DFT results

hydroxylated monoclinic HfO2(-111), with 2.3 terminal OH and 2.3 bridging OH per nm², Hf atom (bonded to 4 O, and to 2 O of the surface) of intact adsorbed Hf(OtBu)4, coverage 0.57 per nm²; PBEsol ΔSCF on r2SCAN+rVV10 geometries (remark: its lab check passed, but had no case like this; its calibration, in a metal, may not carry over; less sure for a transition metal in a compound); Hf 4f7/2 core ionization energy (relative to the vacuum level of the surface with no adsorbate, calibrated using one experimental peak): 21.00 eV